First-principles data

| Compound | Space group | Case | measured | Theory | Formation enthalpy [eV/atom] |
|---|---|---|---|---|---|
| CaMoO3 | Imma | - | CaMoO3 (Pnma): formation enthalpy = -299.4 kcal/mol (298 K) | DFT (PBEsol) | -2.44 |
| Ca2RhCuH6 | Fm-3m | - | - | r2SCAN meta-GGA | -0.53 |
| La4Ac2O6Te3 | I4/mmm | - | - | r2SCAN meta-GGA | -3.29 |
| CdAs | Pbca | - | - | r2SCAN+rVV10 | -0.15 |
| MgBeAs4 | F222 | - | - | HSE06 hybrid DFT | -0.22 |
| TaO2(ClO2) | Pc | - | - | r2SCAN+rVV10 | -1.64 |
| RbNaTa2O6 | R3m | - | - | DFT-LDA | -2.93 |
| TbHg6Tl | Fm-3m | - | - | r2SCAN meta-GGA | -0.18 |
| Ca3Be2Al7 | R-3m | - | - | DFT (PBEsol) | -0.20 |
| LaBi2O4Cl | P4/mmm | - | - | r2SCAN meta-GGA | -2.18 |
| Y2Zr2TcH6 | I4/mmm | - | - | r2SCAN meta-GGA | -0.65 |
| Au4GaSn3Sb | R3m | - | - | DFT (PBEsol) | -0.14 |
| D022 NbAl3 | I4/mmm | - | - | r2SCAN meta-GGA | -0.48 |
| LaBiSe3 | Pnma | - | - | r2SCAN meta-GGA | -1.36 |
| InMo3Te3 | P63/m | - | - | r2SCAN+rVV10 | -0.28 |
| Ba3Al2Sn2 | Immm | - | - | r2SCAN meta-GGA | -0.64 |
| MoO3 (molybdic oxide) | P31c | - | MoO3 (orthorhombic, Pnma): formation enthalpy = -745 kJ/mol (298 K) | r2SCAN meta-GGA | -2.06 |
| Tc6RuRh | P-6m2 | - | - | r2SCAN meta-GGA | -0.11 |
| Ca2Tl3In | P-3m1 | - | - | r2SCAN meta-GGA | -0.36 |
| Mg2PdIn2 | P4/mmm | - | - | r2SCAN+rVV10 | -0.35 |
| LiMg2In2 | Cmcm | ISPIN = 1 | - | r2SCAN meta-GGA | -0.20 |
| Au2CuAl | Fm-3m | - | - | r2SCAN meta-GGA | -0.26 |
| Ca2Mg2ZrN4 | R-3m | - | - | DFT (PBEsol) | -1.19 |
| NaBa2ReO6 | Fm-3m | - | - | r2SCAN meta-GGA | -2.55 |